Computed values

Al<sub>2</sub>MgO<sub>4</sub> (space group Cmmm, #65) was studied in DFT-r2SCAN, where its calculated band gap equals 4.64 eV.

Within r2SCAN+U, CoFe2F8 (space group C2/m) is found to have a calculated band gap of 1.87 eV.

ZrScY<sub>2</sub>O<sub>5</sub>N (space group P1, #1) was studied in AFQMC on cohesion (against r2SCAN), where its correction by AFQMC to the cohesive energy equals 0.07 eV per atom.

Within derived from DFT (r2SCAN), Cs2XeF6 (space group Cmce) is found to have a band gap of the r2SCAN run from which G0W0 starts of 1.63 eV.

Within DFT-r2SCAN, ScFe2GeC (space group Cmcm) is found to have a largest atomic moment of 1.79 μB, a magnetisation of 0.00 T, a size of the spin polarisation at Fermi level of 0.00 % and a lead of parallel spins over the best other order of -144.8 meV per magnetic atom.

Within DFT-r2SCAN, WCu<sub>2</sub>O<sub>6</sub> (space group P2<sub>1</sub>, #4) is found to have an energy of formation of -1.32 eV per atom.

Within DFT-PBEsol, W<sub>6</sub>TiSc<sub>3</sub>Si<sub>8</sub> (space group P2<sub>1</sub>, #4) is found to have a calculated band gap of 0.00 eV.

GdO<sub>2</sub> (space group C2/m, #12) was studied in DFT-r2SCAN, where its bulk modulus equals 150 GPa.